Formula & System & Method & Remark & Result \\
\hline
62.6SnO$_{2}$-25.7SiO$_{2}$-11.7In$_{2}$O$_{3}$ glass (mol%) & - & r²SCAN+rVV10 & a learned potential made the glass & optical dielectric constant 3.77; total static dielectric constant 12.4 \\
41.9SnO$_{2}$-20.3In$_{2}$O$_{3}$-14.9Ga$_{2}$O$_{3}$-23WO$_{3}$ glass (mol%) & - & r²SCAN+rVV10 & a learned potential made the glass & average Born effective charge of Ga 3.16 e; average Born effective charge of In 3.45 e; average Born effective charge of O -2.04 e; average Born effective charge of Sn 4.13 e; average Born effective charge of W 5.33 e \\
non-crystalline InGaZnO$_{4}$ & $\mathrm{W_{In}}$, mean over sites & HSE & this method failed its lab check; a learned potential made the glass & (+3/+2) charge transition level above the VBM 2.52 eV; (+3/+2) charge transition level below the CBM 0.17 eV \\
As$_{25}$Sb$_{14}$Se$_{61}$ glass & - & r²SCAN+rVV10 & a learned potential made the glass; its conductivities tend to be high & glass-limit thermal conductivity at room temperature from Cahill's formula 0.25 W m⁻¹ K⁻¹; high-temperature k$_{min}$ from the Cahill model 0.26 W m⁻¹ K⁻¹; compressional wave velocity 2.16 km s⁻¹; transverse sound velocity v$_{t}$ 1.13 km s⁻¹ \\